K2TaNbO6 [No. 99], +2% biaxial strain in the (001) plane, other dimensions held
functional: DFT-PBE
remark: doubtful
electron effective mass m*: 0.44 m_0

Ge2SeTe, sheet, +1% uniaxial strain in its plane, at right angles to a shortest lattice vector
functional: LDA+SOC
electron effective mass m*: 0.60 m_0

HfGeSi2O8 [I-4m2]
functional: DFT-PBEsol
electron effective mass m*: 0.37 m_0

GeBi2Sb2S7 [No. 156]
functional: rVV10
electron effective mass m*: 0.22 m_0

CsSr2AsCl2 [P-6m2]
functional: DFT-r2SCAN
electron effective mass m*: 0.37 m_0

Cs2ClBr [P4/mmm], +3% biaxial strain in the (001) plane, other dimensions held
functional: DFT-r2SCAN
electron effective mass m*: 0.35 m_0

CaZn3O4 [No. 121]
functional: DFT-PBEsol
electron effective mass m*: 0.26 m_0

PbMgS2 [No. 166]
functional: DFT-PBE
electron effective mass m*: 0.31 m_0

Na2CO3 [C2/m]
functional: DFT-PBE
electron effective mass m*: 0.61 m_0

CsAu3S2 [No. 164]
functional: DFT-PBE
electron effective mass m*: 0.42 m_0

ordered Sn0.2Si0.8C [No. 160], +1.5% biaxial strain in the (10-10) plane, other dimensions held
functional: PBE+D3(BJ)
electron effective mass m*: 0.37 m_0

Li2SrTa2O7 [I4/mmm]
functional: DFT-r2SCAN
electron effective mass m*: 0.45 m_0

Cd3In2GeO8 [No. 8]
functional: DFT-r2SCAN
electron effective mass m*: 0.19 m_0

Ti2Si3C5 [No. 156], +0.5% uniaxial strain along [0001]
functional: DFT (LDA)
remark: doubtful
electron effective mass m*: 0.92 m_0

ScZnInO4 [No. 160], +1.5% shear strain between [0001] and [1-100]
functional: DFT-PBE
electron effective mass m*: 0.26 m_0

Ba2ZrTiO6 [Fm-3m], +1% uniaxial strain along [110]
functional: DFT-r2SCAN
remark: doubtful: the result may have an error that comes from the set-up or the analysis
electron effective mass m*: 0.67 m_0

SnPbO2 [Cmc21], +4.5% biaxial strain in the (001) plane
functional: vdW-DF-C09
electron effective mass m*: 0.23 m_0

Sc2CH2 [No. 119]
functional: DFT-r2SCAN
electron effective mass m*: 1.93 m_0

LiAgGa2S4 [I-42m], -1.2% biaxial strain in the (001) plane
functional: PBEsol+D3
remark: doubtful: the differences between the cells may be largely numerical noise or rounding
electron effective mass m*: 0.23 m_0

LiAsWO6 [No. 74]
functional: DFT-PBEsol
electron effective mass m*: 1.08 m_0

calcium carbonate [No. 62]
functional: SCAN
electron effective mass m*: 1.30 m_0

ordered Sn0.5Si0.5O2 [No. 7]
functional: DFT-PBEsol
electron effective mass m*: 0.58 m_0

RbNaO [P4/nmm]
functional: DFT-r2SCAN
electron effective mass m*: 0.42 m_0

MgCdZn2S4 [No. 156]
functional: DFT-PBEsol
electron effective mass m*: 0.17 m_0

ordered Cd0.5Zn0.5Te [No. 115]
functional: PBE+D4+SOC
electron effective mass m*: 0.06 m_0

Sc2GaIn3N6 [No. 8]
functional: DFT-PBE
electron effective mass m*: 0.18 m_0

ordered Sn0.25Ge0.75O2 [No. 65]
functional: DFT-PBE
electron effective mass m*: 0.18 m_0

NaScHf2O6 [No. 121], at 8 GPa
functional: optB88-vdW
remark: doubtful
electron effective mass m*: 4.52 m_0

HfZr2SiO8 [No. 82]
functional: DFT-PBE
electron effective mass m*: 2.97 m_0

ZrSi2O6 [No. 21], +2% uniaxial strain along [100]
functional: optB88-vdW
electron effective mass m*: 0.60 m_0

MgCdHgSe3 [P3m1], +0.8% biaxial strain in the (11-20) plane
functional: DFT-r2SCAN
electron effective mass m*: 0.08 m_0

AgBaGaF6 [No. 149]
functional: DFT-PBE
electron effective mass m*: 0.58 m_0